| Formula | Symmetry | Case | Method | Result |
|---|---|---|---|---|
| CF3PH2/Si(100) (Ge–Ge dimer site, strain ε = +2%) | - | - | CCSD(T) embedded in MP2 | E_bind (molecular adsorption) 0.639 eV; energy barrier for H migration 0.599 eV; BE of the dissociated adsorbate 2.22 eV; energy released on dissociation 1.58 eV |
| tetragonal SnClF (tin(II) chloride fluoride) | P4/nmm, no. 129 | - | HSE | calculated minimum direct band gap 3.93 eV |
| orthorhombic PtSbP | Pbca, no. 61 | - | HSE06+D3 | mean atomic volume 18.4 A^3/atom |
| AcS | Fm-3m | (100) surface | r²SCAN+rVV10 | specific surface energy 0.78 J m-2 |
| tetragonal Ba2ZnF6 | I4/mmm, no. 139 | - | r²SCAN, with faces that a learned potential relaxed and DFT didn't | energy of formation of a 5 nm nanocrystal based on surface slabs optimised with an ML potential instead of DFT -3.599 eV atom⁻¹ |
| hexagonal ScCuGe | P-62m, no. 189 | (20-21) face | r²SCAN | specific surface energy 1.53 J m-2 |
| RbAlMo2O8 | P-3m1 | - | r²SCAN | mean atomic volume 16.7 A^3/atom |
| HfO2: monoclinic HfO2 with 1 Ag, 2 N and 1 H added, and 3 O removed, structure c9ef6b | - | - | PBEsol | energy relative to the starting structure 0.85 eV |
| Tb2NiIr | Pmc21 | - | r²SCAN | D_calc 11.37 g cm⁻³; electronic DOS g(E_F) 0.609 per eV per atom |
| tetragonal HfGeS | P4/nmm, no. 129 | - | HSE | calculated electronic band gap 0.00 eV |
| Pt3In/Re/Pd(111) (ε = +0.5%, T = 150 °C) | - | - | RPBE | center of the d band -2.73 eV; lowest energy of exchange with the subsurface layer 0.47 eV; ΔE for CO adsorption -0.951 eV |
| cubic Mg3HgTe4 | P-43m, no. 215 | - | the study of doping limits (r²SCAN+rVV10, against HSE06's band edges) | E_F − E_V at the p-type doping limit 0.55 eV; n-type Fermi-level limit below E_C 0.39 eV; lower of the n-type and p-type doping limits 0.39 eV |
| orthorhombic BaIn2Te4 | Cccm, no. 66 | - | r²SCAN+rVV10 | D_calc 5.51 g cm⁻³; energy relative to the most stable decomposition products -57 meV per atom; cohesion energy 3.46 eV atom⁻¹ |
| trigonal PtTeS | P3m1, no. 156 | - | r²SCAN+D4 | calculated electronic band gap 0.00 eV |
| trigonal PbICl (lead chloride iodide) | P-3m1, no. 164 | - | r²SCAN+rVV10 | D_calc 5.67 g cm⁻³; energy relative to the most stable decomposition products 57 meV per atom; cohesion energy 3.00 eV atom⁻¹ |
| orthorhombic Ni4SiP | Pmn21, no. 31 | - | r²SCAN | E_form -0.49 eV atom⁻¹ |